Computed values

Task: estimate the r²SCAN result for Sr2NiGa5Si (space group Amm2).
Answer: volume 20.1 Å³/atom

Task: estimate the r²SCAN result for MgReN3 (space group Cc).
Answer: volume 19.3 Å³/atom

Q: What does r2SCAN+rVV10 give for yttrium monocarbide (space group Pnma)?
A: The volume is 16.8 Å³/atom.

Q: What does r²SCAN give for ScCoGa (space group P-62m)?
A: The volume is 15.7 Å³/atom.